{"formula": "H interstitial defect in the vicinity of the orthorhombic Hf0.5Zr0.5O2(100)/a-Al2O3 interface", "case": "6.4 Å into the orthorhombic Hf0.5Zr0.5O2 from interface 1, bonded to 1 O at charge +1, bonded to 1 Hf + 2 Zr at charge -1, Fermi level at the VBM of orthorhombic Hf0.5Zr0.5O2, against H2 molecules", "xc": "DFT-HSE06", "remark": "one site in one model; the H stays a proton, with its electrons on the stack's own atoms; not checked against measurements", "E_f (q = 0) [eV]": 2.51}